Computed values

Formula & Symmetry & Theory & Average DOS within approximately ±0.4 eV of the Fermi level [states/eV per atom] \\
\hline
Si8CGe7 & Amm2 & DFT (PBEsol) & 0.080 \\